DFT results

At the r²SCAN level, an O vacancy holding one H in amorphous In-Ga oxide (In:Ga = 1:1) (charge +1, with H bonded to In at 1.87 Å, In at 1.96 Å, and 2.57 Å from the nearest O) (remark: a learned potential made the glass; this method's wavenumbers just missed their lab check) shows a highest harmonic wavenumber of H of 1450 cm^-1 and a Bader charge of H of -0.45 e.
According to LDA, wurtzite GaN with 33.3% In on the cation sublattice (relaxed lattice parameters and positions (zero stress), one Ga32In16N48 SQS, no configurational averaging) (remark: not checked against measurements) has an open-circuit longitudinal sound velocity along the c axis of 7.18 km s⁻¹.
At the r2SCAN+rVV10 level, the reaction N-H* + HfCl4 → N-HfCl3* + HCl on AlN(0001), with NH2 on three in four of the top Al atoms and NH3 on the rest (1.00 nm² cell) (remark: not checked against measurements; the polar slab has an unscreened field) shows a ΔE_rxn (separated reactants → adsorbed products) of -1.25 eV, a reaction energy from the separated reactants to the separated products of -0.80 eV and a desorption energy E_des of the gas-phase product of 0.44 eV.
At the ωB97M-V//ωB97X-D3(BJ) level, the gas-phase ion-pair formation e⁻ + AlMe2(NH2) → AlMe(NH2)⁺ + CH3⁻ + e⁻ (remark: not checked against measurements) shows a thermodynamic energy threshold E_thr at 0 K of 9.88 eV.
At the HSE06-D3(BJ)//r2SCAN+rVV10 level, CF3COOH adsorbed on methylated a-SiO2 (SiOCH model) with 2.8 Si-CH3 and 1.4 OH per nm² (1.45 nm² supercell) (remark: not checked against measurements; one patch of a glass that a learned potential made; the slab may have a lower form) shows an adsorption energy for molecular (undissociated) adsorption, negative if favorable of -0.80 eV.
At the transition-state theory on r2SCAN+rVV10 level, one He atom in amorphous organosilicate dielectric (SiCOH) containing one -CH3 group per silicon atom (simulated as Si22C22O33H66) (at the bottleneck in one periodic cell, closest contact 2.26 Å between He of the gas and H of the glass, opening centred 1.49 Å from the nearest atom of the undisturbed structure) (remark: not checked against measurements; the glass is a bond-switching model; uncertain by an order of magnitude or more; a real film may be far more permeable) shows a log₁₀[P/(mol m⁻¹ s⁻¹ Pa⁻¹)] (that cell, dilute gas, 25 °C) of -16.4, a log₁₀[P/(mol m⁻¹ s⁻¹ Pa⁻¹)] (that cell, dilute gas, 200 °C) of -15.1 and a log₁₀[P/(mol m⁻¹ s⁻¹ Pa⁻¹)] (that cell, dilute gas, 400 °C) of -14.5.
According to r2SCAN + Landauer transport, Ru substituting for Al at the Σ3 (112)[1-10] symmetric tilt grain boundary in CsCl-type RuAl (2.29 solute atoms per nm²) (remark: this method missed its lab check on pure metals' clean boundaries; may not be converged) has a Δγ_GB (specific resistance change from the clean GB) of 0.479 fΩ m², an areal resistance of 1.13 fΩ m², an average electron reflection coefficient of 60.8 % and an areal Landauer conductance of 0.5360 ×10¹⁵ S/m².
According to a collision-limit estimate on ωB97M(2)//PBE0-D3(BJ), the gas-phase reaction AlMeCl2(PH3) → AlMeCl2 + PH3 (remark: not checked against measurements) has a log10 of the upper-bound first-order rate constant (s⁻¹) in the high-pressure limit at 200 °C of 10.7, a log10 of the upper-bound first-order rate constant (s⁻¹) in the high-pressure limit at 300 °C of 11.7 and a log10 of the upper-bound first-order rate constant (s⁻¹) in the high-pressure limit at 400 °C of 12.5.
At the ωB97X-D3(BJ) level, the transition state of the gas-phase ligand exchange MoOCl4 + SiH(CH3)3 → MoH(O)Cl3 + SiCl(CH3)3 (singlet path) shows an incipient Si–Cl bond distance of 2.62 Å and a MBO of the forming Si–Cl bond of 0.37.
According to ωB97M-V//ωB97X-D3(BJ), gaseous Mo(iPrCp)H2⁻ (anion of: dihydrido(isopropylcyclopentadienyl)molybdenum) (remark: a ground state's spin is unsure) has a spin multiplicity of the ground state of 5.
At the B3LYP-D4/C-PCM with no outer waters level, aqueous C6H5O7³⁻ (singlet, protonated at alcohol O; ligand, in any protonation state: citrate) shows a maximum harmonic vibrational wavenumber of 3556 cm^-1.
According to HSE06, O vacancy with added N near the amorphous SiO2/amorphous InGaZnO4 interface (a-InGaZnO4 side of interface 1, d = 2.2 Å) (remark: one site in one model; this method missed its lab check) has an isotropic part of the 14N hyperfine tensor at the atom with the largest spin, charge state +2 of 33.8 MHz.
According to r2SCAN + a Boltzmann size-effect model, L12 Ir3Sc (single-crystalline, (110) top surface, in-plane current with I ⟂ [001], specularity parameter p = 0 at all surfaces) (remark: not checked against measurements; its bulk resistivity comes from a calculation that missed its lab check) has a ρ_film (5 nm, 295 K) of 26.5 μΩ cm, a ρ_film (10 nm, 295 K) of 23.8 μΩ cm and a ρ_film (20 nm, 295 K) of 22.5 μΩ cm.
According to r2SCAN+rVV10, polar orthorhombic (Pca21) HfO2 with Ce on 12.5% of the cation sites, with the dopants filling adjacent cation planes in turn, normal to the polar phase's a axis (stress-free, Hf28Ce4O64 cell, single domain, axis 1 the long one and 3 along the polarization as counted from fluorite) (remark: not checked against measurements) has a stress-form piezoelectric constant (e33) of -1.80 C/m², a stress-form piezoelectric constant (e31) of -1.58 C/m², a stress-form piezoelectric constant (e32) of -1.66 C/m², a stress-form piezoelectric constant (e15) of -0.20 C/m² and a stress-form piezoelectric constant (e24) of 0.64 C/m².
At the r2SCAN+rVV10 level, Nd-substituted rutile TiO2 with interstitial hydrogen (8-f.u. supercell, 1 Nd_Ti, 1 H_i) (lowest-energy config. found, stress = 0, SG P1, ideal rutile axes, a ≤ b) (remark: not checked against measurements; the rutile cell is partly reconstructed; undoped rutile TiO2 comes out much too soft; includes local shifts around the defects) shows an average Ti polar off-centering along a of 0.093 Å, a mean Ti polar displacement ⟨u_b⟩ of 0.079 Å and a site-averaged Ti polar displacement δ_c of 0.007 Å.
According to ωB97M-V/SMD//B3LYP-D4 with no outer waters, the aqueous conversion of [In(H3SiO4)(OH)(H2O)4]⁺ (octahedral, singlet, ligand bound by 1 O, protonated at O ×3) to [In(H3SiO4)(OH)(H2O)5]⁺ (pentagonal bipyramidal, singlet, ligand bound by 1 O, protonated at O ×3) (balanced by liquid water; ligand, in any protonation state: silicate) (remark: not checked against measurements) has a ΔG°(25 °C) of 15.3 kJ mol⁻¹.
At the PBE0-D3(BJ) level, gaseous Al(dmap)Cl2 (dmap: 1-dimethylamino-2-propoxide) shows an Al–N distance, centre to ligand of 2.014 Å, an Al–O distance, centre to ligand of 1.725 Å, an Al–Cl distance, centre to ligand of 2.121 Å, a q(Al) from IAO population analysis, central atom of 1.10 e and a QTAIM charge on the central Al atom of 2.47 e.
At the ωB97X-D3(BJ) level, the gas-phase reaction Hf(N(CH3)2)3Cp + C6H5OH → Hf(OC6H5)(N(CH3)2)3 + CpH (second reactant: a molecular model of a phenolic hydroxyl; surface modeled: an oxidised carbon mask, or a resist) shows an entropy of the singlet transition state relative to the separated reactants at 298 K and 1 bar of -196.8 J/(mol K) and a ZPVE term in the enthalpy barrier for the singlet channel with respect to infinitely separated reactants of -11.1 kJ mol⁻¹.
At the scalar-relativistic ωB97M-V level, a free pair of neutral zirconium and bismuth atoms (lowest electronic state found, unrestricted calculation) (remark: unlike r2SCAN's) shows a net unpaired electron count at an internuclear distance of 0.4 Å of 1, a net unpaired electron count at an internuclear distance of 1.8 Å of 1 and a net unpaired electron count at an internuclear distance of 2 Å of 1.
At the transition-state theory on r2SCAN+rVV10 (no better than guessing on published processes) level, the initial uptake of bis(ethylbenzene)molybdenum after the inhibitor acetylacetone (enol) (100 Pa; a layer with a one-molecule gap in each cell wherever it stays) on bare W(110) versus amorphous Si3N4 with 4.3 NH2 and 4.3 NH per nm² (precursor at 10 Pa) (remark: this method missed its lab check on sticking probabilities; first steps on ideal surfaces, not a film's selectivity; one patch of a glass that a learned potential made; the slab has a lower form; this approach missed its lab check on selectivity; uptake on Si3N4 is rough) shows a log10(R_W(110)/R_Si3N4) for uptake at 150 °C of 18.2, a log10(R_W(110)/R_Si3N4) for uptake at 250 °C of 16.1 and a log10(R_W(110)/R_Si3N4) for uptake at 350 °C of 14.6.
According to scalar-relativistic r2SCAN, an isolated pair of neutral Be and Cl atoms (lowest electronic state found, spin-unrestricted) has a spin-squared expectation value ⟨S²⟩ at 1.3 Å of 0.75, a spin-squared expectation value ⟨S²⟩ at 1.4 Å of 0.75 and a spin-squared expectation value ⟨S²⟩ at 1.5 Å of 0.75.
According to transition-state theory on HSE06-D3(BJ)//r2SCAN+rVV10, the etch step (*Si)2(*SiH)SiH + HCl(g) → (*Si)2SiHCl + *SiH2 (HCl breaking the Si-Si dimer bond; biaxially strained by -2%) on H/Si(100)-(2×1) with H-Si-Si-H dimers (1.14 nm² surface cell) (remark: r2SCAN+rVV10 missed its lab check on barriers) has a log10 of the elementary-step rate per free surface site in s⁻¹ from the gas at p = 1 Torr and T = 25 °C of -18.4, a log10 of the elementary-step rate per free surface site in s⁻¹ from the gas at p = 1 Torr and T = 250 °C of -9.1, a log10 of the elementary-step rate per free surface site in s⁻¹ from the gas at p = 1 Torr and T = 600 °C of -4.1, a log₁₀ of the surface reaction rate constant k (s⁻¹) from the adsorbed state at 25 °C of -12.3 and a log₁₀ of the surface reaction rate constant k (s⁻¹) from the adsorbed state at 250 °C of -2.1.
At the ωB97M-V//ωB97X-D3(BJ) level, the gas-phase dissociative electron attachment e⁻ + CF3OCF=CF2 → CF3O + C2F3⁻ (parent molecule: perfluoro(methyl vinyl ether)) (remark: not checked against measurements) shows a thermodynamic energy threshold E_thr at 0 K of 2.39 eV.
According to ωB97M-V/SMD//B3LYP-D4, aqueous Si(OH)2-O in the ring Si(OH)2O(SiH2O)3 (before the bond indicated by the dash is attacked) has a Wiberg bond index (WBI) for the Si-O bond to the departing group of 0.71, a q_IAO(central Si) of 1.97 e, a charge of the departing O atom in the intrinsic atomic orbital basis of -1.02 e, a HOMO eigenvalue of -10.744 eV and a LUMO energy level (E_LUMO, potentially a diffuse state) of 0.690 eV.